## Pt (platinum) in No. 225, [010]-oriented step edge on the (100) face, 11-fold coordinated Pt atom (neighbors within 3.32 Å) on the stepped (501) surface with 9.8 Å wide terraces and unreconstructed single-layer steps
GGA-PBEsol results
atomic shift from the bulk-truncated position perpendicular to the vicinal plane (positive toward the vacuum): 0.08 Å
average bond length change relative to bulk: -0.1 %
centre of gravity of the occupied d states referenced to the Fermi energy: -3.18 eV

## W in Im-3m, kink in the step along [1-11] on the (110) surface, unreconstructed, from the vicinal (13 11 -4) surface with kinks 9.1 Å apart and terraces 9.3 Å wide, mean over the W atoms with 10 neighbours within 3.28 Å
GGA-PBEsol results
atomic shift from the bulk-truncated position perpendicular to the vicinal plane (positive toward the vacuum): -0.09 Å
average bond length change relative to bulk: -1.5 %
centre of gravity of the occupied d states referenced to the Fermi energy: -2.48 eV

## NiAl (nickel monoaluminide) in No. 221, (2 1 0) facet, Ni atom 1.14 Å below the topmost atom on the Ni-terminated side of a relaxed 15.4 Å thick (1×1) slab, other side Al-terminated, cleaved between planes 0.64 Å apart
r²SCAN results
remark: r2SCAN probably overstates the clean faces' magnetism
outward displacement from the ideal bulk position: -0.02 Å
displacement parallel to the surface from the ideal bulk site: 0.05 Å
net Bader charge: -1.54 e
shortest Ni-Al interatomic distance: 2.428 Å

## VAl3 (vanadium trialuminide) in No. 139, (1 0 1) facet, relaxed 1×1 D0_22 slab (17.0 Å thick, Al-terminated both sides, cut at a 0.85 Å layer gap), one face, the V atom lying 1.62 Å below the outermost atom
r²SCAN results
remark: r2SCAN probably overstates the clean faces' magnetism
outward displacement from the ideal bulk position: 0.00 Å
displacement parallel to the surface from the ideal bulk site: 0.01 Å
net Bader charge: -0.05 e
shortest V-Al interatomic distance: 2.618 Å
atomic magnetic moment: 0.12 μB

## NiSi2 (nickel disilicide), open ledge with line direction [11-2] on the (111)-oriented surface, fluorite structure, unreconstructed, Si-Ni-Si trilayer-terminated terraces, single-layer step, vicinal (375) surface, terrace width 9.5 Å, most stable edge termination in PBEsol at mid-range chemical potentials, lowest-coordinated atom 5-fold Si, 1 excess Si per period relative to bulk and terraces, for the 7-fold coordinated Si atom (cutoff 2.80 Å)
GGA-PBEsol results
atomic shift from the bulk-truncated position perpendicular to the vicinal plane (positive toward the vacuum): 0.00 Å
average bond length change relative to bulk: -0.5 %

## TiN (titanium(III) nitride) in No. 225, open ledge along [11-2] on the (111) surface terminated by the Ti layer, unreconstructed single-layer step on vicinal (375), 7.4 Å terraces, second-lowest-energy edge termination (PBEsol, mid-range μ), least-coordinated atom Ti with CN 2, stoichiometric, Ti site with 4 neighbours within 2.53 Å
GGA-PBEsol results
atomic shift from the bulk-truncated position perpendicular to the vicinal plane (positive toward the vacuum): -0.12 Å
average bond length change relative to bulk: -2.5 %
centre of gravity of the occupied d states referenced to the Fermi energy: -2.90 eV

## Co in Fm-3m, open step along [11-2] on the (111) surface, unreconstructed, one layer high, from the vicinal (354) surface with terraces 9.8 Å wide, for the Co atom with 11 neighbours within 2.94 Å
GGA-PBEsol results
atomic shift from the bulk-truncated position perpendicular to the vicinal plane (positive toward the vacuum): 0.04 Å
average bond length change relative to bulk: -0.3 %
centre of gravity of the occupied d states referenced to the Fermi energy: -2.27 eV
atomic magnetic moment: 1.65 μB

## RuAl (ruthenium monoaluminide) in No. 221, (3 1 1) facet, asymmetric 16.2 Å slab cleaved across an interlayer gap of 0.45 Å to expose ruthenium and aluminum faces, positions optimized in the 1×1 cell, aluminum face, Al atom nearest the vacuum
r²SCAN results
remark: r2SCAN probably overstates the clean faces' magnetism
outward displacement from the ideal bulk position: -0.18 Å
displacement parallel to the surface from the ideal bulk site: 0.18 Å
net Bader charge: 1.44 e
shortest Al-Ru interatomic distance: 2.441 Å
atomic magnetic moment: 0.00 μB

## LiTaO3 in R3c, (01-12) surface, LiNbO3-type structure, 18.7 Å slab, relaxed in the 1×1 cell, cut between atomic planes 1.03 Å apart, with Li outermost on one side and O on the other, on the side cut with O outermost, for the outermost O atom
r²SCAN results
remark: may depend on the slab's thickness
outward displacement from the ideal bulk position: 0.22 Å
displacement parallel to the surface from the ideal bulk site: 0.19 Å
net Bader charge: -1.20 e
shortest O-Ta interatomic distance: 1.921 Å

## TaP (tantalum monophosphide) in No. 109, (1 0 0) facet, NbAs-type structure, 16.6 Å slab, relaxed in the 1×1 cell, a cut that shares one atomic plane's atoms between the two sides, with Ta and P outermost on both sides, on one of the slab's two faces, for the P atom 1.52 Å below the outermost atom
r²SCAN results
remark: r2SCAN probably overstates the clean faces' magnetism; the clean faces are a reconstruction, which may need heat to form
outward displacement from the ideal bulk position: 0.06 Å
displacement parallel to the surface from the ideal bulk site: 0.17 Å
net Bader charge: -1.05 e
shortest P-Ta interatomic distance: 2.472 Å

## CrSi2 in P6222, (0001) surface, C40 structure, 18.9 Å slab, relaxed in the 1×1 cell, cut between atomic planes 2.10 Å apart, with Cr and Si outermost on both sides, for the Si atom 2.18 Å below the outermost atom
r²SCAN results
outward displacement from the ideal bulk position: 0.00 Å
displacement parallel to the surface from the ideal bulk site: 0.02 Å
net Bader charge: -0.20 e
shortest Si-Cr interatomic distance: 2.401 Å
atomic magnetic moment: 0.03 μB